Calculated properties

When a (110)-oriented Ag1 Ni1 Pt4 surface (space group P4/mmm, No. 123) (5.8 Å slab) is calculated with HSE06, the magnetic moment is 0.4 Bohr magnetons per atom. We ran BEEF-vdW on Co2 Ir12 Ru1 (space group I4/m, No. 87) and found that its magnetic moment is 0.2 Bohr magnetons per atom. When a (100) thin film of As2 Co1 La1 Ni1 (around 8 angstroms thick, outermost lanthanum swapped out for praseodymium) is calculated with PBEsol, the magnetic moment is 0.3 Bohr magnetons per atom. We ran r2SCAN+rVV10 on a (10-10)-oriented Co3 Fe2 Ga1 surface (space group P-3m1, No. 164) (3.4 Å slab) and found that its magnetic moment is 1.9 Bohr magnetons per atom.